Relaxed structures from a DFT study of the Ga vacancy at the P core of the 30° Shockley partial in GaP (F-43m)

They can include metastable forms and reference structures, such as a clean host or a free molecule. Learned potentials proposed many of the starting structures, and made any amorphous part.

The defect in the dipole's cell (Ga287P288, charge +1), relaxed in r2SCAN:
575
Lattice="20.6184 -18.908 0.9328 19.5518 18.908 -0.8187 0 0 15.4207" pbc="T T T"
P 12.018 9.047 -0.353
Ga 27.624 9.838 -0.264
P 16.532 5.9 -0.186
Ga 25.44 6.678 -0.192
P 18.745 9.042 -0.156
P 25.414 9.041 -0.191
Ga 14.263 9.826 -0.229
P 14.291 12.191 -0.198
Ga 23.286 3.533 -0.096
P 23.223 5.894 -0.145
Ga 18.766 6.681 -0.148
Ga 20.974 9.828 -0.145
P 20.986 12.194 -0.104
Ga 16.532 12.972 -0.121
Ga 23.209 12.987 -0.129
P 16.598 15.333 -0.034
P 23.255 15.36 -0.035
Ga 18.837 16.136 -0.004
Ga 25.83 -2.746 0.221
Ga 12.537 -2.805 0.254
P 30.429 -3.449 0.386
Ga 10.323 -6.025 0.481
Ga 30.411 -5.836 0.476
P 10.351 -3.672 0.474
P 8.079 -6.717 0.59
Ga 5.916 -2.735 0.733
Ga 32.696 -2.701 0.829
P 6.077 -0.325 1.048
Ga 3.844 0.44 1.012
P 39.645 -0.404 1.072
Ga 37.438 0.399 1.124
P 32.872 -0.355 1.234
P 4.04 2.788 1.166
Ga 6.299 3.51 1.204
P 6.389 5.873 1.333
Ga 33.162 3.604 1.445
P 33.198 5.954 1.482
Ga 8.637 6.649 1.482
P 10.892 2.65 1.557
P 30.951 2.889 1.611
P 13.133 5.855 1.637
Ga 28.757 6.73 1.617
P 28.743 9.08 1.642
Ga 10.893 9.853 1.55
Ga 11.208 0.321 1.664
Ga 13.176 3.484 1.701
P 26.557 5.905 1.727
Ga 15.383 6.658 1.726
P 15.377 9.024 1.711
Ga 24.301 9.81 1.747
P 17.717 2.747 1.821
P 24.403 2.748 1.834
Ga 19.945 3.532 1.839
Ga 26.613 3.54 1.776
P 19.882 5.89 1.787
Ga 22.107 6.672 1.783
P 22.079 9.034 1.779
Ga 17.616 9.814 1.769
P 17.637 12.178 1.808
P 24.291 12.176 1.786
Ga 19.867 12.97 1.831
P 28.889 -0.39 1.881
Ga 24.535 0.389 1.929
P 19.92 15.333 1.917
Ga 22.14 16.14 1.907
P 15.648 -0.405 1.995
P 22.321 -0.403 1.959
Ga 17.862 0.394 1.97
P 18.007 -16.14 2.126
Ga 20.225 -15.338 2.093
P 20.236 -3.542 2.091
Ga 15.795 -2.761 2.112
Ga 22.46 -2.759 2.097
P 20.292 -12.979 2.166
Ga 15.861 -12.183 2.224
Ga 22.519 -12.188 2.172
P 15.869 -9.826 2.245
P 22.548 -9.829 2.197
Ga 24.786 -9.053 2.24
Ga 18.089 -9.043 2.2
P 18.07 -6.685 2.178
P 24.781 -6.691 2.211
Ga 20.294 -5.9 2.162
P 13.59 -3.57 2.201
P 26.976 -3.537 2.191
Ga 29.207 -2.709 2.236
Ga 30.942 0.63 2.243
Ga 13.627 -5.93 2.257
Ga 27.017 -5.898 2.281
P 29.279 -9.877 2.384
Ga 11.421 -9.082 2.377
P 11.415 -6.727 2.412
P 31.535 -6.673 2.439
Ga 9.213 -3.246 2.435
Ga 6.958 -5.996 2.539
P 6.963 -3.604 2.615
Ga 33.787 -5.914 2.651
P 33.841 -3.551 2.738
Ga 36.105 -2.777 2.834
P 2.717 -0.399 2.883
P 7.305 0.279 2.913
Ga 0.516 0.413 2.926
P 36.341 -0.418 3.036
Ga 34.146 0.363 3.132
P 7.4 2.572 3.151
P 34.245 2.755 3.331
P 9.742 5.767 3.436
Ga 32.095 6.719 3.431
Ga 9.735 3.354 3.467
P 29.855 6.022 3.546
Ga 11.991 6.627 3.544
P 12.003 9.015 3.501
Ga 29.884 3.696 3.551
Ga 14.249 9.812 3.627
Ga 27.629 9.819 3.593
P 14.317 2.723 3.669
P 27.725 2.759 3.697
Ga 16.57 3.516 3.726
P 16.514 5.877 3.669
P 23.225 5.891 3.708
Ga 18.753 6.666 3.706
Ga 25.443 6.677 3.66
P 18.736 9.028 3.698
P 25.412 9.038 3.664
Ga 20.966 9.817 3.71
P 14.275 12.184 3.658
P 20.979 12.183 3.748
Ga 16.518 12.966 3.737
Ga 23.201 12.974 3.733
Ga 14.387 0.37 3.841
Ga 27.801 0.374 3.823
P 21.07 2.744 3.774
Ga 23.286 3.53 3.756
P 16.575 15.329 3.831
P 23.251 15.348 3.805
P 12.072 -0.45 3.857
P 19 -0.402 3.887
P 25.605 -0.405 3.895
Ga 21.209 0.388 3.877
Ga 18.811 16.132 3.857
P 21.319 -16.131 4.019
Ga 23.546 -15.317 4.029
P 16.906 -3.549 4.04
P 23.59 -3.55 4.048
Ga 19.119 -2.759 4.009
Ga 16.898 -15.347 4.071
P 16.959 -12.983 4.137
P 23.631 -12.966 4.106
Ga 19.179 -12.192 4.102
P 19.198 -9.831 4.125
Ga 21.425 -9.045 4.122
P 21.412 -6.686 4.099
Ga 16.961 -5.907 4.107
Ga 23.645 -5.908 4.123
Ga 12.457 -2.775 4.104
Ga 25.82 -2.755 4.084
Ga 25.876 -12.202 4.165
P 25.916 -9.837 4.181
Ga 14.761 -9.056 4.185
P 14.745 -6.7 4.171
P 28.174 -6.671 4.234
P 30.443 -3.446 4.236
P 12.547 -9.844 4.276
Ga 28.16 -9.049 4.282
Ga 30.415 -5.835 4.328
Ga 10.28 -5.977 4.356
P 10.265 -3.573 4.428
P 8.062 -6.729 4.456
Ga 5.92 -2.769 4.579
Ga 32.733 -2.733 4.671
P 6.071 -0.355 4.665
Ga 31.01 0.625 4.725
Ga 3.824 0.439 4.795
P 39.579 -0.406 4.949
Ga 37.376 0.399 5.012
P 4.037 2.783 5.021
P 33.061 -0.412 5.079
Ga 6.292 3.515 5.095
P 6.385 5.881 5.153
Ga 33.182 3.609 5.282
P 33.205 5.957 5.341
Ga 8.639 6.642 5.328
P 30.985 2.872 5.429
Ga 10.892 9.852 5.401
P 10.926 2.649 5.476
P 13.139 5.864 5.501
Ga 28.751 6.733 5.499
P 28.741 9.08 5.51
Ga 13.182 3.498 5.572
Ga 26.604 3.542 5.613
P 19.879 5.885 5.639
P 26.552 5.906 5.583
Ga 15.386 6.662 5.581
Ga 22.104 6.666 5.635
P 15.378 9.026 5.564
P 22.074 9.027 5.633
Ga 17.617 9.812 5.622
Ga 24.294 9.804 5.603
P 24.283 12.164 5.645
P 29.064 -0.341 5.725
P 17.714 2.744 5.669
P 24.396 2.747 5.69
Ga 19.943 3.526 5.689
P 17.637 12.175 5.659
Ga 19.866 12.967 5.684
P 15.62 -0.408 5.758
P 22.301 -0.406 5.828
Ga 17.843 0.388 5.768
Ga 24.504 0.387 5.809
P 19.92 15.33 5.763
Ga 22.14 16.137 5.756
Ga 15.78 -2.761 5.949
Ga 11.139 0.332 5.947
P 17.99 -16.14 5.987
Ga 20.21 -15.335 5.957
P 20.285 -12.976 6.024
Ga 22.513 -12.181 6.035
P 18.069 -6.685 6.04
Ga 20.292 -5.902 6.021
P 13.577 -3.566 6.021
P 20.233 -3.544 5.953
P 26.997 -3.519 6.042
Ga 22.456 -2.762 5.956
Ga 15.866 -12.18 6.08
P 15.87 -9.825 6.106
P 22.548 -9.823 6.054
Ga 18.09 -9.043 6.059
Ga 24.787 -9.046 6.096
P 24.787 -6.683 6.066
Ga 13.626 -5.927 6.096
Ga 27.027 -5.885 6.134
Ga 29.236 -2.678 6.083
P 29.279 -9.882 6.229
Ga 11.424 -9.1 6.212
P 11.424 -6.752 6.23
P 31.531 -6.674 6.293
Ga 6.939 -5.971 6.401
Ga 9.136 -2.899 6.43
Ga 33.782 -5.913 6.515
P 6.931 -3.613 6.488
P 33.828 -3.548 6.616
Ga 36.088 -2.766 6.702
P 2.739 -0.4 6.705
Ga 7.077 0.436 6.725
Ga 0.536 0.408 6.754
P 36.271 -0.402 6.938
P 9.139 -0.598 7.047
P 7.453 2.752 7.023
Ga 34.058 0.421 7.056
P 34.232 2.787 7.199
Ga 9.76 3.469 7.326
P 9.764 5.847 7.298
Ga 32.088 6.722 7.29
Ga 29.891 3.594 7.387
P 29.87 5.954 7.395
Ga 12.009 6.669 7.402
P 12.015 9.044 7.356
Ga 27.617 9.835 7.447
P 14.366 2.74 7.526
P 27.707 2.775 7.543
P 16.53 5.896 7.523
Ga 25.437 6.673 7.518
P 25.409 9.033 7.519
Ga 14.262 9.824 7.482
P 14.289 12.189 7.512
Ga 27.88 0.421 7.618
P 21.064 2.743 7.63
Ga 16.594 3.54 7.58
Ga 23.283 3.529 7.612
P 23.219 5.889 7.564
Ga 18.763 6.674 7.561
P 18.738 9.034 7.554
Ga 20.966 9.815 7.566
P 20.968 12.177 7.605
Ga 16.53 12.971 7.59
Ga 23.186 12.961 7.587
P 18.949 -0.398 7.732
P 25.666 -0.392 7.722
Ga 14.616 0.393 7.71
Ga 21.17 0.384 7.731
P 16.595 15.332 7.678
P 23.208 15.323 7.666
Ga 18.833 16.135 7.713
P 12.458 -0.449 7.755
P 21.321 -16.134 7.871
Ga 16.897 -15.343 7.935
Ga 23.547 -15.324 7.894
P 16.885 -3.542 7.891
P 23.599 -3.542 7.901
Ga 19.102 -2.754 7.863
Ga 25.83 -2.746 7.931
P 16.958 -12.98 7.996
P 23.633 -12.97 7.958
Ga 19.178 -12.191 7.962
Ga 25.882 -12.213 8.017
P 19.201 -9.83 7.982
P 25.917 -9.844 8.031
Ga 14.75 -9.05 8.041
Ga 21.428 -9.042 7.98
P 14.728 -6.69 8.027
P 21.418 -6.683 7.955
Ga 16.946 -5.902 7.963
Ga 23.65 -5.902 7.977
Ga 12.496 -2.809 7.965
P 12.53 -9.829 8.141
Ga 28.16 -9.054 8.132
P 28.171 -6.674 8.087
P 30.43 -3.45 8.095
Ga 10.314 -6.06 8.185
Ga 30.411 -5.837 8.184
P 10.35 -3.744 8.197
P 8.065 -6.726 8.301
Ga 5.853 -2.78 8.442
Ga 32.698 -2.701 8.54
P 5.899 -0.403 8.569
Ga 3.751 0.439 8.678
P 39.64 -0.406 8.802
Ga 37.435 0.397 8.846
P 32.876 -0.355 8.949
P 4.051 2.785 8.877
Ga 6.319 3.554 8.947
P 6.383 5.911 9.028
Ga 33.162 3.604 9.16
P 33.198 5.955 9.2
Ga 8.639 6.671 9.193
P 9.213 -0.59 9.315
P 10.987 2.707 9.3
P 30.951 2.889 9.324
Ga 28.754 6.737 9.329
Ga 10.897 9.865 9.259
Ga 13.218 3.539 9.416
P 13.164 5.898 9.352
P 26.556 5.907 9.438
Ga 15.404 6.683 9.438
P 15.389 9.044 9.422
P 28.739 9.088 9.356
P 24.402 2.75 9.544
P 17.724 2.751 9.529
Ga 19.949 3.534 9.547
Ga 26.612 3.542 9.487
P 19.885 5.892 9.496
Ga 22.109 6.674 9.493
P 22.081 9.035 9.488
Ga 17.626 9.825 9.48
Ga 24.301 9.817 9.457
P 17.643 12.186 9.52
P 24.299 12.178 9.493
Ga 19.872 12.974 9.545
P 28.891 -0.389 9.591
Ga 11.317 0.381 9.616
Ga 24.532 0.389 9.636
P 19.926 15.336 9.631
Ga 22.149 16.14 9.625
P 15.656 -0.398 9.688
P 22.318 -0.402 9.662
Ga 17.865 0.396 9.665
P 18.003 -16.141 9.84
Ga 20.22 -15.338 9.813
P 20.234 -3.541 9.799
Ga 15.783 -2.756 9.819
Ga 22.459 -2.759 9.806
P 20.291 -12.979 9.88
Ga 15.862 -12.182 9.937
Ga 22.519 -12.186 9.892
P 22.548 -9.828 9.91
Ga 24.786 -9.052 9.949
Ga 18.089 -9.042 9.912
P 18.069 -6.684 9.888
P 24.781 -6.69 9.92
Ga 20.293 -5.899 9.872
P 13.579 -3.562 9.907
P 26.976 -3.536 9.9
Ga 29.208 -2.708 9.945
P 15.868 -9.826 9.957
Ga 13.616 -5.921 9.965
Ga 27.018 -5.897 9.989
Ga 9.199 -2.871 10.044
Ga 30.944 0.629 9.955
P 29.281 -9.86 10.089
Ga 11.416 -9.069 10.096
P 11.406 -6.717 10.13
P 31.538 -6.664 10.147
Ga 6.957 -5.944 10.246
P 6.981 -3.589 10.306
Ga 33.791 -5.908 10.362
Ga 7.223 0.398 10.388
P 33.845 -3.547 10.45
Ga 36.111 -2.775 10.549
P 2.749 -0.4 10.617
Ga 0.545 0.408 10.654
P 36.349 -0.417 10.761
Ga 34.151 0.362 10.85
P 7.504 2.721 10.848
P 34.247 2.754 11.044
P 9.777 5.85 11.145
Ga 32.092 6.729 11.146
Ga 9.79 3.466 11.159
P 12.02 9.051 11.212
Ga 29.883 3.699 11.261
P 29.854 6.026 11.256
Ga 12.018 6.675 11.254
Ga 14.264 9.835 11.338
Ga 27.63 9.854 11.303
P 14.36 2.753 11.382
P 27.724 2.76 11.407
Ga 16.596 3.539 11.438
P 16.534 5.898 11.38
P 23.229 5.898 11.419
Ga 18.767 6.68 11.417
Ga 25.446 6.69 11.372
P 18.747 9.04 11.409
P 25.418 9.052 11.375
Ga 20.975 9.826 11.421
P 14.286 12.201 11.371
Ga 23.213 12.982 11.438
Ga 27.8 0.375 11.532
P 21.073 2.749 11.486
Ga 23.288 3.536 11.467
P 20.99 12.19 11.46
Ga 16.529 12.977 11.45
P 16.589 15.338 11.545
P 23.275 15.348 11.516
P 12.275 -0.411 11.632
P 19.007 -0.398 11.588
P 25.602 -0.404 11.604
Ga 14.5 0.403 11.584
Ga 21.213 0.391 11.583
Ga 18.829 16.137 11.574
P 21.33 -16.132 11.73
Ga 23.563 -15.329 11.744
P 16.905 -3.547 11.744
Ga 19.118 -2.755 11.718
Ga 16.899 -15.348 11.785
P 16.96 -12.983 11.849
P 23.638 -12.972 11.818
Ga 19.18 -12.192 11.816
P 19.2 -9.83 11.837
Ga 21.427 -9.043 11.834
P 21.412 -6.684 11.81
Ga 16.957 -5.905 11.816
Ga 23.646 -5.909 11.835
P 23.589 -3.549 11.758
Ga 12.447 -2.764 11.815
Ga 25.819 -2.755 11.794
Ga 25.88 -12.192 11.879
P 25.917 -9.828 11.892
Ga 14.759 -9.052 11.894
P 14.742 -6.698 11.876
P 28.175 -6.663 11.944
P 30.444 -3.443 11.946
P 12.542 -9.832 11.993
Ga 28.161 -9.039 11.991
Ga 10.263 -5.872 12.042
Ga 30.417 -5.83 12.038
P 10.229 -3.482 12.064
P 8.065 -6.692 12.162
Ga 5.947 -2.756 12.284
Ga 32.734 -2.732 12.382
P 6.226 -0.399 12.439
Ga 31.007 0.626 12.436
Ga 3.977 0.409 12.502
P 39.614 -0.403 12.679
Ga 37.401 0.399 12.734
P 4.089 2.772 12.717
P 33.058 -0.411 12.791
Ga 6.342 3.539 12.767
P 6.396 5.902 12.868
Ga 33.181 3.61 12.992
P 33.205 5.959 13.049
Ga 8.643 6.676 13.035
P 30.985 2.873 13.139
Ga 10.898 9.867 13.113
P 10.959 2.704 13.161
P 13.16 5.891 13.209
Ga 28.752 6.744 13.207
P 28.74 9.093 13.216
Ga 13.201 3.526 13.272
Ga 26.605 3.547 13.323
P 26.554 5.912 13.293
Ga 15.4 6.681 13.291
Ga 22.113 6.68 13.347
P 15.39 9.043 13.275
P 22.087 9.042 13.344
Ga 17.628 9.825 13.333
Ga 24.308 9.828 13.313
P 29.062 -0.34 13.435
P 17.727 2.753 13.386
P 24.397 2.75 13.401
Ga 19.952 3.537 13.403
P 19.888 5.897 13.352
P 17.651 12.187 13.372
P 24.311 12.194 13.355
Ga 19.882 12.979 13.394
P 15.69 -0.403 13.487
P 22.3 -0.403 13.539
Ga 17.891 0.397 13.491
Ga 24.504 0.389 13.519
P 19.949 15.342 13.479
Ga 22.179 16.148 13.462
Ga 11.165 0.371 13.566
P 17.998 -16.139 13.698
Ga 20.22 -15.34 13.666
P 20.292 -12.979 13.736
Ga 22.52 -12.184 13.744
P 18.068 -6.683 13.748
Ga 20.291 -5.899 13.731
P 13.584 -3.574 13.722
P 20.232 -3.541 13.662
Ga 15.789 -2.76 13.658
Ga 22.456 -2.76 13.666
Ga 15.866 -12.179 13.79
P 15.87 -9.823 13.814
P 22.551 -9.825 13.765
Ga 18.09 -9.041 13.768
Ga 24.791 -9.049 13.812
P 24.789 -6.684 13.779
Ga 13.627 -5.927 13.803
Ga 27.027 -5.885 13.846
P 26.997 -3.519 13.753
Ga 29.235 -2.677 13.794
P 29.283 -9.857 13.941
Ga 11.414 -9.06 13.922
P 11.405 -6.7 13.922
P 31.535 -6.662 14.005
Ga 6.968 -5.916 14.116
Ga 9.19 -2.719 14.102
Ga 33.786 -5.906 14.227
P 6.999 -3.55 14.205
P 33.831 -3.543 14.328
Ga 36.092 -2.764 14.412
P 2.848 -0.393 14.428
Ga 0.612 0.405 14.476
Ga 7.292 0.409 14.492
P 36.271 -0.401 14.645
P 7.464 2.76 14.718
P 9.384 -0.492 14.834
Ga 34.058 0.422 14.764
P 34.234 2.787 14.907
Ga 9.74 3.49 14.99
P 9.766 5.863 14.998
Ga 32.087 6.727 14.994
Ga 29.89 3.594 15.096
P 29.87 5.955 15.101
Ga 12.009 6.672 15.105
P 14.364 2.737 15.235
Ga 27.879 0.422 15.328
P 21.068 2.746 15.344
P 27.707 2.776 15.252
Ga 16.592 3.545 15.293
P 12.526 -0.462 15.375
P 25.665 -0.392 15.433
Ga 14.668 0.397 15.426
P 18.963 -0.397 15.461
Ga 21.18 0.386 15.451
P 21.342 -16.135 15.576
Ga 16.899 -15.343 15.643
Ga 23.57 -15.334 15.574
P 16.89 -3.543 15.602
P 23.599 -3.542 15.611
Ga 19.107 -2.754 15.575
P 16.959 -12.98 15.704
P 23.644 -12.978 15.666
Ga 19.18 -12.19 15.669
Ga 25.893 -12.223 15.732
P 19.202 -9.829 15.691
Ga 21.428 -9.042 15.688
P 14.729 -6.692 15.735
P 21.418 -6.683 15.664
Ga 16.949 -5.903 15.673
Ga 23.65 -5.902 15.688
P 25.921 -9.851 15.751
P 12.528 -9.821 15.839
Ga 14.751 -9.051 15.75
Ga 28.161 -9.053 15.849
P 28.171 -6.674 15.802
